Simulation summary

W3Ru8Al (R3m) / PBEsol / crystal density: 13.13 g/cm^3 / average nearest-neighbor distance: 2.612 Å / cell length a: 4.983 Å / cell length c: 24.47 Å / mean distance d_avg of the 16 nearest atoms from the W site: 2.952 Å
Sn5Cu3O8 (P4mm) / rev-vdW-DF2 / crystal density: 5.731 g/cm^3 / average nearest-neighbor distance: 2.118 Å / cell length a: 3.834 Å / cell length c: 17.98 Å / mean distance d_avg of the 4 nearest atoms from the Cu site: 1.963 Å
Mo2TiVO8 (Pmmm) / PBE / crystal density: 5.349 g/cm^3 / average nearest-neighbor distance: 1.971 Å / cell length a: 2.887 Å / lattice parameter b: 6.620 Å / cell length c: 6.802 Å / mean distance d_avg of the 6 nearest atoms from the Mo site: 2.008 Å
VCr2Sn (Ama2) / PBE / crystal density: 7.690 g/cm^3 / average nearest-neighbor distance: 2.480 Å / cell length a: 4.360 Å / lattice parameter b: 9.756 Å / cell length c: 5.556 Å / average distance from the Cr site to its first coordination shell: 2.709 Å
Li2In2SiGe3O12 (P1) / PBE / crystal density: 4.565 g/cm^3 / average nearest-neighbor distance: 1.793 Å / cell length a: 5.579 Å / lattice parameter b: 6.844 Å / cell length c: 6.922 Å / mean distance d_avg of the 6 nearest atoms from the In site: 2.205 Å
Li2FeP2Se6 (P312) / PBEsol / crystal density: 4.395 g/cm^3 / average nearest-neighbor distance: 2.342 Å / cell length a: 6.280 Å / cell length c: 6.698 Å / average distance from the Se site to its first coordination shell: 2.215 Å
In4C2Ge (R3m) / rev-vdW-DF2 / crystal density: 6.351 g/cm^3 / average nearest-neighbor distance: 2.435 Å / cell length a: 3.575 Å / cell length c: 39.39 Å / average distance from the In site to its first coordination shell: 2.369 Å
ZrMoS5 (Pm) / PBE / crystal density: 3.383 g/cm^3 / average nearest-neighbor distance: 2.376 Å / cell length a: 4.799 Å / lattice parameter b: 4.557 Å / cell length c: 7.824 Å / cell angle beta (conventional cell): 94.54 °
HfNbSi2O8 (I-4m2) / PBE / crystal density: 5.781 g/cm^3 / average nearest-neighbor distance: 1.721 Å / cell length a: 6.626 Å / cell length c: 5.960 Å / mean distance d_avg of the 8 nearest atoms from the Nb site: 2.180 Å
ScAlO3 (R32) / PBE / crystal density: 3.858 g/cm^3 / average nearest-neighbor distance: 1.973 Å / cell length a: 5.107 Å / cell length c: 13.71 Å / mean distance d_avg of the 6 nearest atoms from the Sc site: 2.122 Å [observed: ScAlO3 (perovskite, Pnma): density = 4.28 g/cm³]
VTaC2 (R-3m) / PBE / crystal density: 10.41 g/cm^3 / average nearest-neighbor distance: 2.153 Å / cell length a: 3.081 Å / cell length c: 14.89 Å / mean distance d_avg of the 6 nearest atoms from the C site: 2.169 Å
InV2CoH6 (Amm2) / LDA / crystal density: 6.383 g/cm^3 / average nearest-neighbor distance: 1.695 Å / cell length a: 4.466 Å / lattice parameter b: 3.168 Å / cell length c: 10.36 Å / mean distance d_avg of the 7 nearest atoms from the In site: 2.325 Å
Ga5SbSe4Te5 (Cm) / LDA / crystal density: 6.049 g/cm^3 / average nearest-neighbor distance: 2.557 Å / cell length a: 19.96 Å / lattice parameter b: 3.821 Å / cell length c: 10.94 Å / cell angle beta (conventional cell): 110.4 °
Ca3ZnSe4 (Pm-3m) / r2SCAN / crystal density: 4.220 g/cm^3 / average nearest-neighbor distance: 2.911 Å / cell length a: 5.822 Å / mean distance d_avg of the 6 nearest atoms from the Se site: 2.911 Å
rock salt yttrium antimonide (Fm-3m) / PBEsol / crystal density: 6.106 g/cm^3 / average nearest-neighbor distance: 3.060 Å / cell length a: 6.119 Å / mean distance d_avg of the 6 nearest atoms from the Sb site: 3.060 Å [observed: density = 5.97 g/cm³ (298 K), a = 6.165 Å (NaCl type)]
Cd2Mg3S4Te (R3m) / PBE / crystal density: 3.526 g/cm^3 / average nearest-neighbor distance: 2.530 Å / cell length a: 4.193 Å / cell length c: 51.36 Å / mean distance d_avg of the 4 nearest atoms from the Mg site: 2.532 Å
HfNbO4 (Pc) / PBE / crystal density: 8.184 g/cm^3 / average nearest-neighbor distance: 2.074 Å / cell length a: 5.103 Å / lattice parameter b: 5.140 Å / cell length c: 5.299 Å / cell angle beta (conventional cell): 101.7 °
SrCaH4 (Cmc21), at 2 GPa / PBE / crystal density: 2.665 g/cm^3 / average nearest-neighbor distance: 2.222 Å / mean distance d_avg of the 6 nearest atoms from the Ca site: 2.261 Å
NaLaTiNbO6 (F-43m) / PBEsol / crystal density: 5.493 g/cm^3 / average nearest-neighbor distance: 2.112 Å / cell length a: 7.841 Å / mean distance d_avg of the 12 nearest atoms from the Na site: 2.772 Å
MnFe2Ir4Ni5 (Pmmm) / PBEsol / crystal density: 14.21 g/cm^3 / average nearest-neighbor distance: 2.533 Å / cell length a: 3.595 Å / lattice parameter b: 3.680 Å / cell length c: 10.86 Å / mean distance d_avg of the 12 nearest atoms from the Ir site: 2.576 Å
double perovskite Ba2FeMoO6 (Fm-3m) / PBE / crystal density: 6.421 g/cm^3 / average nearest-neighbor distance: 2.160 Å / cell length a: 8.145 Å / mean distance d_avg of the 6 nearest atoms from the Fe site: 2.112 Å [observed: a = 8.075 Å (298 K)]
Pd3Ni4 (R3m), alternating spin-up and spin-down (11-20) planes / PBEsol / crystal density: 10.64 g/cm^3 / average nearest-neighbor distance: 2.509 Å
Hg7S4Se3 (R3m) / r2SCAN / crystal density: 7.592 g/cm^3 / average nearest-neighbor distance: 2.598 Å / cell length a: 4.273 Å / cell length c: 73.41 Å / mean distance d_avg of the 4 nearest atoms from the Hg site: 2.620 Å
SnCd4SeTe4 (R3m) / rev-vdW-DF2 / crystal density: 6.909 g/cm^3 / average nearest-neighbor distance: 3.000 Å / cell length a: 4.292 Å / cell length c: 52.33 Å / mean distance d_avg of the 6 nearest atoms from the Cd site: 3.023 Å